Relaxed structures from a DFT study of In on Al's site near the interface of amorphous Al2O3 on amorphous InGaZnO4

They can include metastable forms and reference structures, such as a clean host or a free molecule. Learned potentials proposed many of the starting structures, and made any amorphous part.

A periodic cell (Al51Ga20In21O158Zn20), relaxed in HSE06:
270
Lattice="11 0 0 0 11 0 0 0 25.6374" pbc="T T T"
O 7.769 9.7 0.177
O 0.32 9.928 0.225
Ga 8.292 3.769 0.283
In 2.534 3.895 0.461
Zn 6.935 0.345 0.647
Zn 3.568 0.532 0.651
O 5.62 7.076 0.863
O 8.936 5.341 1.083
In 10.924 6.136 1.149
In 3.511 7.43 1.108
O 1.37 7.714 1.143
In 9.487 9.129 1.081
O 5.828 3.226 1.197
Ga 5.615 5.21 1.159
O 3.754 5.309 1.345
O 3.052 2.187 1.632
O 9.035 2.691 1.61
Zn 10.941 2.896 1.616
O 3.364 9.799 1.563
O 0.364 0.975 1.72
Zn 1.495 9.65 1.833
O 0.854 4.478 2.201
O 5.821 0.297 2.305
O 9.661 7.54 2.516
Ga 5.801 2.104 2.597
O 8.847 10.552 2.567
O 6.352 5.494 2.937
Zn 8.421 5.783 2.954
Ga 10.405 0.301 3.125
O 4.228 7.68 3.115
Ga 2.834 2.008 3.43
Zn 8.835 2.847 3.527
O 0.438 9.719 3.496
In 4.268 9.857 3.454
O 1.061 6.705 3.739
O 7.154 2.041 3.846
O 4.585 2.644 3.904
Ga 1.331 4.857 3.976
Ga 10.749 7.973 3.953
O 2.897 0.325 4.103
Zn 4.964 4.649 4.063
In 7.386 10.891 4.142
O 9.283 4.534 4.278
Zn 2.858 7.106 4.345
In 5.988 7.298 4.277
O 1.634 2.992 4.364
O 6.04 9.355 4.35
O 10.123 1.461 4.517
O 3.184 5.167 4.614
O 7.876 6.887 5.005
Zn 1.622 10.174 5.056
O 2.977 8.831 5.173
Ga 5.677 2.369 5.535
O 8.731 10.073 5.547
O 6.149 4.168 5.587
Zn 0.113 2.946 5.683
O 10.612 8.112 5.746
O 6.524 0.826 5.938
O 0.827 4.891 5.9
In 8.226 4.998 5.969
O 5.05 6.826 6.133
In 2.76 4.023 6.404
In 9.77 0.529 6.524
O 4.11 2.307 6.609
In 8.633 8.219 6.568
Zn 0.263 6.537 6.72
O 0.822 10.73 6.745
In 3.883 8.289 6.964
Zn 2.725 0.924 7.149
O 9.72 2.588 7.063
O 1.473 2.521 7.204
O 4.149 10.384 7.332
Zn 5.622 5.378 7.396
O 9.376 6.31 7.373
O 1.72 7.682 7.626
In 6.364 10.809 7.693
O 7.434 4.433 7.809
O 7.04 8.801 7.814
Ga 0.815 9.296 7.934
O 3.973 4.487 8.025
O 8.425 0.415 8.176
In 8.083 2.557 8.53
Ga 4.404 2.71 8.572
O 6.076 1.887 8.657
O 10.13 9.062 8.671
In 0.235 3.019 8.829
Zn 8.559 5.514 9.024
O 3.33 1.162 9.139
O 4.196 8.317 9.057
Ga 3.882 10.211 9.223
O 5.908 6.105 9.283
O 1.97 9.761 9.365
O 10.958 1.094 9.569
Zn 2.242 7.585 9.589
O 9.438 3.796 9.653
In 6.298 8.129 9.655
O 5.7 10.377 9.81
O 1.663 3.897 10.026
In 9.36 10.925 10.009
Zn 1.659 0.505 10.153
O 8.321 7.059 10.236
Ga 9.981 7.91 10.166
O 4.515 3.429 10.386
Ga 4.69 5.288 10.37
O 0.476 6.924 10.413
Zn 6.133 1.243 10.559
O 8.084 1.507 10.605
O 3.208 6.419 10.777
Ga 2.863 3.021 11.196
O 9.737 9.374 11.33
In 1.195 5.327 11.615
O 2.176 1.417 11.724
In 9.192 2.849 11.744
O 3.392 9.362 11.852
O 5.438 5.929 12.03
Zn 7.539 6.271 11.979
Ga 4.225 7.514 11.985
O 5.899 8.476 11.963
O 5.255 1.215 12.245
O 10.941 3.701 12.267
O 8.115 4.521 12.408
Zn 5.006 10.326 12.411
O 2.839 4.256 12.526
O 10.132 1.09 12.799
Ga 0.953 1.272 13.073
Ga 9.798 8.935 13.128
O 8.306 7.749 13.229
Ga 2.295 9.116 13.339
Zn 4.357 4.894 13.439
O 0.551 8.281 13.435
O 3.269 7.361 13.521
Ga 5.946 2.038 13.693
O 0.609 5.616 13.663
O 7.796 2.187 13.786
Ga 6.695 8.435 13.768
O 1.546 10.753 13.923
O 5.879 3.838 14.031
Al 0.062 4.002 14.047
Al 7.76 4.058 14.069
O 6.259 10.185 14.074
O 1.014 2.546 14.346
O 9.499 9.935 14.618
Al 0.663 6.988 14.665
In 9.314 1.064 14.793
O 9.455 3.823 14.849
O 7.481 5.578 15.047
O 3.132 9.239 15.111
O 5.755 7.607 15.224
O 4.141 5.705 15.35
Al 3.66 7.514 15.33
O 5.327 1.451 15.374
O 10.218 7.241 15.622
Al 1.968 10.443 15.659
Al 6.195 10.933 15.67
O 3.09 3.414 15.837
Al 5.841 5.692 15.825
O 1.992 6.784 15.759
Al 1.424 2.536 16.089
O 0.687 4.275 16.135
Al 2.471 5.059 16.092
Al 8.652 6.497 16.055
Al 9.848 8.975 16.082
O 7.832 0.324 16.217
O 2.258 1.009 16.309
Al 4.614 2.769 16.405
O 8.201 8.247 16.372
O 0.491 9.663 16.373
O 10.543 1.879 16.464
Al 9.842 3.583 16.662
O 5.761 4.106 16.776
O 5.548 9.754 16.795
Al 6.521 8.217 16.929
O 8.091 2.818 17.239
O 8.944 5.151 17.198
O 3.98 7.674 17.291
O 6.665 6.391 17.365
Al 7.298 4.332 17.612
O 2.746 10.172 17.691
Al 7.909 1.163 17.767
Al 4.207 9.319 17.843
O 4.311 1.944 17.917
O 2.546 5.221 17.861
Al 2.651 1.065 18.134
O 1.553 2.583 18.06
Al 1.006 9.587 18.08
Al 2.752 6.886 18.326
O 10.333 3.519 18.492
O 10.199 9.095 18.537
O 6.497 0.545 18.637
Al 10.897 1.793 18.62
Al 1.157 4.316 18.601
O 1.393 7.955 18.567
O 9.335 0.815 18.74
O 6.736 8.498 18.712
O 0.875 0.206 18.822
O 0.128 5.758 18.875
Al 7.216 6.792 19.142
Al 9.469 5.059 19.191
O 7.475 4.753 19.322
O 8.953 6.843 19.318
Al 10.706 7.444 19.262
Al 5.13 1.519 19.454
O 4.558 9.363 19.629
Al 9.492 10.304 19.635
Al 6.388 9.978 19.784
O 3.355 0.901 19.865
O 3.496 6.744 19.929
O 1.884 4.26 20.324
O 0.454 1.915 20.427
O 5.99 2.82 20.433
O 5.975 6.402 20.361
O 8.005 10.178 20.486
Al 0.966 0.201 20.705
Al 4.864 7.781 20.735
Al 6.181 4.633 20.766
O 2.067 9.768 20.837
O 5.591 0.371 20.866
O 9.783 4.717 20.919
Al 3.751 10.493 20.924
Al 2.974 5.48 21.033
O 0.122 7.474 20.987
O 10.444 10.365 21.072
Al 1.306 3.004 21.439
O 6.21 8.805 21.45
O 4.402 4.607 21.663
Al 6.625 1.681 21.778
Al 0.106 5.759 21.762
Al 1.666 8.174 21.753
O 3.607 8.241 21.987
O 1.851 6.279 22.125
Al 7.606 9.64 22.118
O 8.285 2.351 22.221
O 7.204 4.82 22.276
Al 8.906 4.188 22.367
O 0.987 0.473 22.516
O 2.687 2.474 22.469
O 0.446 3.952 22.609
O 3.844 0.006 22.696
Al 4.144 3.356 22.89
Al 10.609 10.247 22.863
O 7.027 0.143 22.984
O 9.065 9.074 22.974
O 5.592 2.351 23.096
O 9.917 5.91 23.084
Al 2.447 0.881 23.28
O 0.761 8.849 23.264
Al 4.122 8 23.628
Al 6.606 5.714 23.683
O 5.155 6.619 23.692
Al 9.394 7.447 23.706
Al 5.338 10.994 23.672
Al 8.695 1.718 23.844
O 7.757 6.978 24.094
O 10.006 0.547 24.17
O 9.309 3.555 24.181
O 5.205 9.314 24.188
Al 0.086 3.972 24.298
O 4.06 3.51 24.649
O 2.813 8 24.775
O 2.149 0.58 24.944
Al 5.72 2.708 25.012
Al 1.049 8.391 25.012
O 6.642 4.556 25.07
O 5.194 0.894 25.212
O 7.505 1.999 25.151
O 0.99 5.145 25.222
O 10.294 7.678 25.224
In 6.579 8.207 25.197
O 0.571 2.604 25.329
Al 0.444 0.765 25.486

A periodic cell (Al51Ga20In21O158Zn20), relaxed in HSE06:
270
Lattice="11 0 0 0 11 0 0 0 25.6374" pbc="T T T"
Ga 8.301 3.802 0.129
O 7.787 9.75 0.242
O 0.36 9.997 0.211
In 2.492 3.881 0.372
O 5.469 6.966 0.403
Zn 3.535 0.577 0.634
Zn 6.889 0.374 0.676
O 8.903 5.398 0.97
O 5.815 3.236 1.145
Ga 5.572 5.19 1.058
In 3.48 7.409 1.079
O 1.374 7.768 1.139
In 9.54 9.217 1.125
In 10.908 6.189 1.17
O 3.719 5.284 1.333
O 8.948 2.768 1.549
Zn 10.859 2.989 1.526
O 3.374 9.84 1.53
O 3.029 2.235 1.604
O 0.311 1.07 1.67
Zn 1.512 9.713 1.819
O 0.741 4.529 2.247
O 5.813 0.344 2.327
O 9.649 7.577 2.527
Ga 5.809 2.159 2.581
O 8.85 10.624 2.582
O 6.329 5.596 2.813
Zn 8.387 5.776 2.84
O 4.296 7.716 3.027
Ga 10.418 0.386 3.106
Ga 2.831 2.071 3.402
In 4.279 9.914 3.414
Zn 8.828 2.908 3.473
O 0.429 9.781 3.47
O 1.081 6.78 3.725
O 7.152 2.099 3.836
O 4.585 2.708 3.869
Zn 4.959 4.72 3.98
Ga 1.317 4.92 3.968
Ga 10.747 8.023 3.953
O 2.888 0.377 4.051
O 9.229 4.608 4.22
In 7.387 10.949 4.154
Zn 2.897 7.16 4.277
In 5.997 7.36 4.29
O 6.033 9.415 4.349
O 1.67 3.054 4.38
O 10.126 1.538 4.498
O 3.187 5.23 4.576
O 7.856 6.96 5.041
Zn 1.637 10.223 5.026
O 3.006 8.883 5.107
Ga 5.679 2.44 5.506
O 6.132 4.248 5.524
O 8.732 10.119 5.545
Zn 0.123 2.991 5.674
O 10.614 8.165 5.745
O 6.532 0.899 5.938
O 0.819 4.941 5.877
In 8.213 5.06 5.935
O 5.031 6.88 6.12
In 2.768 4.059 6.36
In 9.779 0.578 6.5
O 4.116 2.345 6.587
In 8.64 8.27 6.587
Zn 0.264 6.582 6.707
O 0.832 10.77 6.721
In 3.858 8.341 6.937
Zn 2.713 0.977 7.144
O 9.729 2.624 7.051
O 1.473 2.57 7.195
O 4.133 10.433 7.309
Zn 5.609 5.428 7.378
O 9.382 6.345 7.363
O 1.728 7.736 7.601
In 6.356 10.855 7.681
O 7.42 4.464 7.766
O 7.044 8.852 7.83
Ga 0.815 9.344 7.92
O 3.969 4.523 7.993
O 8.426 0.452 8.149
In 8.075 2.586 8.495
Ga 4.4 2.752 8.553
O 6.072 1.921 8.654
O 10.128 9.087 8.653
In 0.235 3.042 8.832
Zn 8.549 5.534 8.997
O 4.183 8.362 9.033
O 3.315 1.206 9.138
Ga 3.871 10.26 9.2
O 5.902 6.138 9.271
O 1.962 9.803 9.361
O 10.956 1.115 9.572
O 9.414 3.806 9.629
Zn 2.259 7.632 9.577
In 6.279 8.163 9.657
O 5.678 10.419 9.797
O 1.689 3.909 10.004
In 9.357 10.924 9.968
Ga 9.986 7.919 10.148
Zn 1.649 0.53 10.191
O 8.331 7.066 10.224
O 4.522 3.455 10.368
Ga 4.701 5.312 10.376
O 0.494 6.947 10.386
Zn 6.122 1.271 10.561
O 8.08 1.487 10.6
O 3.217 6.451 10.768
Ga 2.874 3.026 11.188
O 9.756 9.386 11.313
In 1.237 5.357 11.584
In 9.179 2.829 11.721
O 2.179 1.435 11.762
O 5.891 8.497 11.938
O 3.376 9.373 11.89
O 5.451 5.944 12.027
Zn 7.548 6.26 11.967
Ga 4.225 7.534 11.997
O 10.947 3.705 12.155
O 5.256 1.237 12.256
O 8.14 4.513 12.413
Zn 4.994 10.347 12.42
O 2.859 4.279 12.501
O 10.162 1.156 12.863
Ga 9.801 8.917 13.105
Ga 0.989 1.293 13.153
O 8.296 7.748 13.198
O 0.555 8.257 13.432
Ga 2.287 9.117 13.377
Zn 4.353 4.922 13.456
O 3.288 7.336 13.534
O 0.604 5.582 13.647
Ga 5.936 2.055 13.717
O 7.791 2.192 13.819
Ga 6.687 8.425 13.76
Al 0.008 3.977 13.9
O 5.881 3.858 14.026
O 1.529 10.752 13.984
Al 7.774 4.053 14.076
O 6.247 10.176 14.061
O 1.046 2.646 14.374
O 9.501 9.917 14.591
Al 0.666 6.95 14.656
In 9.3 1.05 14.825
O 9.501 3.847 14.846
O 7.484 5.558 15.054
O 3.105 9.207 15.132
O 5.764 7.588 15.217
O 5.318 1.441 15.388
O 4.152 5.686 15.387
Al 3.658 7.489 15.355
O 10.209 7.199 15.593
O 1.99 6.74 15.746
Al 1.951 10.405 15.736
Al 6.183 10.914 15.664
Al 5.852 5.646 15.846
O 3.083 3.405 15.912
Al 9.841 8.934 16.033
Al 1.411 2.532 16.145
Al 8.655 6.457 16.074
O 7.824 0.27 16.219
Al 2.506 5.062 16.18
O 2.233 0.993 16.334
O 10.549 1.869 16.44
O 8.209 8.213 16.372
O 0.458 9.607 16.423
Al 4.594 2.721 16.465
O 0.719 4.264 16.454
Al 9.859 3.563 16.693
O 5.763 4.056 16.802
O 5.537 9.732 16.772
Al 6.515 8.198 16.92
O 8.095 2.747 17.19
O 8.937 5.105 17.199
O 3.998 7.663 17.314
O 6.669 6.36 17.372
Al 7.322 4.253 17.611
O 2.704 10.117 17.669
Al 7.891 1.108 17.776
O 2.615 5.246 17.942
Al 4.211 9.322 17.854
O 4.271 1.858 17.953
O 1.53 2.517 18.131
Al 0.991 9.507 18.143
Al 2.607 1.002 18.183
Al 1.134 4.305 18.502
Al 2.863 6.888 18.458
O 10.26 3.451 18.559
O 1.425 7.874 18.638
O 10.224 9.021 18.631
O 6.484 0.496 18.655
O 9.323 0.757 18.739
Al 10.878 1.76 18.686
O 6.762 8.478 18.691
O 0.853 0.162 18.848
O 0.09 5.685 18.952
Al 7.216 6.796 19.123
O 7.509 4.605 19.325
Al 9.441 4.981 19.29
Al 10.698 7.372 19.315
O 8.935 6.771 19.359
Al 5.076 1.382 19.479
O 4.571 9.43 19.583
Al 9.478 10.255 19.652
Al 6.352 9.891 19.802
O 3.332 0.778 19.925
O 3.617 6.707 20.056
O 1.875 4.221 20.283
O 5.947 2.743 20.385
O 6.071 6.297 20.369
O 0.406 1.873 20.484
O 7.988 10.114 20.486
Al 0.932 0.162 20.728
Al 6.183 4.531 20.693
O 1.945 9.675 20.788
O 5.649 0.302 20.938
Al 2.972 5.393 21.015
O 0.07 7.41 21.046
Al 3.667 10.256 20.96
O 9.709 4.704 21.072
O 10.388 10.367 21.112
Al 4.992 7.475 21.172
Al 1.313 2.99 21.414
O 6.252 8.728 21.472
O 4.404 4.498 21.608
Al 6.582 1.644 21.682
Al 0.144 5.715 21.825
Al 1.625 8.13 21.756
O 3.606 8.443 21.976
O 1.923 6.297 22.096
Al 7.645 9.562 22.11
O 8.241 2.182 22.185
O 7.136 4.67 22.246
Al 8.763 3.922 22.336
O 2.689 2.403 22.405
O 0.991 0.389 22.539
O 0.579 4.001 22.603
O 3.822 10.948 22.72
Al 4.142 3.256 22.826
Al 10.614 10.201 22.88
O 5.156 6.724 23.05
O 9.079 9.025 23.002
O 7.138 0.06 23.093
O 5.562 2.191 23.064
Al 2.443 0.86 23.264
O 10.268 5.98 23.335
O 0.749 8.808 23.283
Al 6.544 5.722 23.545
Al 5.339 0.025 23.644
Al 4.127 8.092 23.615
Al 8.438 1.297 23.754
Al 9.447 7.427 23.756
O 7.747 6.942 23.983
O 9.246 3.715 24.084
O 9.958 0.48 24.153
Al 10.994 4.247 24.222
O 5.283 9.316 24.181
O 4.057 3.491 24.576
O 2.827 8.005 24.752
O 2.123 0.715 24.941
Al 5.704 2.699 24.981
O 6.55 4.564 24.953
Al 1.048 8.417 25.025
O 7.481 1.985 25.09
O 5.182 0.885 25.217
In 6.712 8.251 25.178
O 0.466 2.736 25.258
O 1.031 5.228 25.273
O 10.246 7.768 25.308
Al 0.401 0.87 25.437

A periodic cell (Al51Ga20In21O158Zn20, charge -1, net moment 1 μB), relaxed in HSE06:
270
Lattice="11 0 0 0 11 0 0 0 25.6374" pbc="T T T"
O 7.786 9.717 0.15
O 0.332 9.931 0.196
Ga 8.285 3.776 0.273
In 2.525 3.895 0.453
Zn 6.96 0.36 0.657
Zn 3.578 0.538 0.658
O 5.607 7.066 0.831
O 8.928 5.349 1.067
In 3.503 7.43 1.105
O 1.364 7.719 1.132
In 9.498 9.14 1.072
O 5.818 3.223 1.178
Ga 5.606 5.203 1.151
In 10.919 6.139 1.154
O 3.746 5.309 1.329
O 3.363 9.798 1.549
O 3.048 2.194 1.626
O 9.03 2.696 1.592
Zn 10.936 2.898 1.609
O 0.359 0.975 1.7
Zn 1.494 9.659 1.822
O 0.857 4.477 2.186
O 5.816 0.306 2.285
O 9.658 7.547 2.503
O 8.837 10.572 2.532
Ga 5.792 2.112 2.589
O 6.346 5.488 2.916
Zn 8.414 5.795 2.949
Ga 10.398 0.306 3.11
O 4.22 7.678 3.103
Ga 2.824 2.017 3.425
Zn 8.835 2.853 3.516
O 0.43 9.725 3.48
In 4.255 9.856 3.451
O 1.056 6.71 3.714
O 7.151 2.051 3.828
O 4.576 2.651 3.894
Ga 10.744 7.977 3.946
Ga 1.323 4.862 3.968
O 2.883 0.33 4.085
Zn 4.959 4.657 4.059
In 7.376 10.9 4.123
O 9.295 4.542 4.256
Zn 2.85 7.111 4.343
In 5.983 7.299 4.27
O 6.036 9.355 4.324
O 1.62 2.999 4.353
O 10.118 1.474 4.492
O 3.178 5.173 4.607
O 7.879 6.883 4.978
Zn 1.612 10.183 5.051
O 2.973 8.841 5.162
Ga 5.662 2.378 5.53
O 8.73 10.076 5.511
O 6.146 4.173 5.576
Zn 0.106 2.966 5.677
O 10.615 8.123 5.739
O 6.494 0.823 5.913
O 0.825 4.91 5.891
In 8.236 4.995 5.956
O 5.046 6.835 6.129
In 2.754 4.052 6.414
In 9.765 0.539 6.492
In 8.62 8.224 6.542
O 4.096 2.325 6.608
Zn 0.259 6.551 6.726
O 0.824 10.748 6.746
O 9.709 2.606 7.043
In 3.875 8.3 6.962
Zn 2.704 0.939 7.148
O 1.464 2.543 7.203
O 4.134 10.4 7.336
Zn 5.627 5.392 7.387
O 9.371 6.322 7.365
O 1.719 7.696 7.63
In 6.348 10.82 7.681
O 7.423 4.445 7.799
O 7.033 8.817 7.802
Ga 0.812 9.312 7.935
O 3.979 4.505 8.035
O 8.414 0.429 8.144
In 8.074 2.564 8.502
O 6.066 1.888 8.645
Ga 4.398 2.72 8.565
O 10.13 9.076 8.688
In 0.229 3.035 8.829
Zn 8.548 5.528 9.01
O 3.31 1.188 9.149
O 4.188 8.331 9.062
Ga 3.868 10.23 9.225
O 5.918 6.12 9.282
O 1.96 9.782 9.378
O 10.93 1.134 9.631
O 9.418 3.8 9.641
Zn 2.252 7.608 9.591
In 6.302 8.147 9.647
O 5.675 10.393 9.831
O 1.686 3.901 10.014
In 9.344 10.901 9.966
Zn 1.636 0.523 10.171
O 8.332 7.056 10.249
Ga 9.989 7.912 10.177
O 4.535 3.432 10.387
Ga 4.699 5.293 10.357
O 0.497 6.942 10.43
Zn 6.122 1.258 10.555
O 8.073 1.486 10.602
O 3.216 6.424 10.781
Ga 2.878 3.014 11.182
O 9.758 9.378 11.346
In 1.245 5.347 11.597
O 2.182 1.424 11.75
In 9.191 2.841 11.692
O 3.388 9.361 11.872
O 5.447 5.93 12.029
Zn 7.544 6.256 11.969
Ga 4.231 7.518 11.992
O 5.897 8.482 11.986
O 10.939 3.726 12.183
O 5.262 1.221 12.259
O 8.134 4.506 12.421
Zn 5.023 10.329 12.387
O 2.853 4.249 12.518
O 10.152 1.156 12.852
Ga 0.976 1.3 13.115
Ga 9.802 8.914 13.129
O 8.309 7.731 13.241
Zn 4.367 4.894 13.43
Ga 2.294 9.118 13.351
O 3.276 7.35 13.53
O 0.561 8.267 13.456
Ga 5.95 2.038 13.709
O 0.637 5.586 13.687
O 7.796 2.191 13.845
Ga 6.698 8.432 13.771
Al 0.011 3.99 13.925
O 1.539 10.762 13.947
O 5.882 3.841 14.036
Al 7.771 4.051 14.08
O 6.274 10.185 14.083
O 1.025 2.626 14.363
O 9.504 9.919 14.617
Al 0.675 6.968 14.676
In 9.313 1.046 14.81
O 9.492 3.869 14.857
O 7.483 5.566 15.058
O 3.123 9.23 15.121
O 5.758 7.602 15.231
Al 3.668 7.508 15.334
O 5.33 1.444 15.389
O 4.149 5.697 15.358
O 10.226 7.224 15.628
Al 1.964 10.437 15.68
Al 6.204 10.927 15.677
Al 5.846 5.68 15.833
O 2.001 6.769 15.774
O 3.09 3.407 15.86
Al 1.413 2.541 16.119
Al 2.507 5.058 16.125
Al 8.661 6.479 16.059
Al 9.849 8.96 16.078
O 7.842 0.296 16.235
O 2.249 1.009 16.314
O 10.543 1.878 16.44
Al 4.613 2.756 16.421
O 0.721 4.271 16.388
O 8.207 8.228 16.378
O 0.484 9.656 16.387
Al 9.855 3.577 16.678
O 5.76 4.094 16.786
O 5.551 9.75 16.798
Al 6.522 8.208 16.931
O 8.087 2.8 17.227
O 8.936 5.136 17.207
O 3.989 7.678 17.294
O 6.659 6.383 17.372
Al 7.299 4.311 17.617
O 2.74 10.166 17.691
Al 7.915 1.15 17.776
Al 4.21 9.322 17.846
O 4.306 1.926 17.928
O 2.613 5.226 17.89
Al 2.646 1.051 18.149
O 1.548 2.543 18.103
Al 0.999 9.574 18.095
Al 2.77 6.893 18.338
O 10.299 3.487 18.52
Al 1.133 4.326 18.478
O 6.499 0.534 18.64
O 1.396 7.944 18.569
O 10.198 9.078 18.552
O 9.34 0.804 18.749
Al 10.901 1.788 18.679
O 6.744 8.492 18.712
O 0.868 0.187 18.846
O 0.108 5.752 18.833
Al 7.214 6.783 19.142
Al 9.467 5.042 19.2
O 7.471 4.734 19.325
O 8.947 6.828 19.334
Al 10.703 7.425 19.26
Al 5.127 1.499 19.463
O 4.564 9.354 19.628
Al 9.498 10.292 19.645
Al 6.392 9.966 19.788
O 3.356 0.874 19.875
O 3.499 6.76 19.944
O 1.85 4.279 20.288
O 5.989 2.804 20.429
O 5.973 6.391 20.357
O 0.445 1.893 20.465
O 8.008 10.172 20.491
Al 0.969 0.18 20.727
Al 4.87 7.771 20.746
Al 6.172 4.619 20.759
O 2.063 9.745 20.831
O 5.594 0.355 20.869
O 9.788 4.706 20.925
Al 3.749 10.461 20.937
Al 2.964 5.467 21.006
O 0.131 7.446 20.98
O 10.443 10.351 21.085
Al 1.314 3.023 21.413
O 6.221 8.792 21.448
O 4.393 4.589 21.63
Al 6.621 1.669 21.78
Al 0.122 5.74 21.767
Al 1.671 8.157 21.753
O 3.619 8.27 21.987
O 1.871 6.277 22.125
Al 7.608 9.633 22.122
O 8.282 2.34 22.212
O 7.199 4.813 22.265
O 2.689 2.466 22.442
Al 8.893 4.178 22.36
O 1.002 0.433 22.533
O 0.477 3.964 22.606
O 3.849 0 22.702
Al 4.14 3.354 22.876
Al 10.611 10.231 22.875
O 7.021 0.133 22.984
O 9.066 9.066 22.976
O 5.594 2.361 23.086
O 9.926 5.903 23.087
Al 2.457 0.887 23.28
O 0.754 8.822 23.256
O 5.138 6.59 23.646
Al 4.126 7.985 23.627
Al 6.6 5.711 23.671
Al 9.394 7.438 23.704
Al 5.339 10.972 23.681
Al 8.7 1.721 23.839
O 7.748 6.979 24.074
O 10.007 0.547 24.161
O 9.31 3.554 24.159
O 5.216 9.291 24.187
Al 0.083 3.988 24.288
O 4.049 3.506 24.633
O 2.813 7.992 24.765
O 2.162 0.605 24.945
Al 5.715 2.705 24.998
Al 1.05 8.381 25.006
O 7.505 2.001 25.138
O 6.64 4.553 25.053
O 5.196 0.892 25.202
O 0.985 5.158 25.215
O 10.288 7.679 25.22
In 6.601 8.211 25.213
O 0.564 2.614 25.313
Al 0.451 0.772 25.475
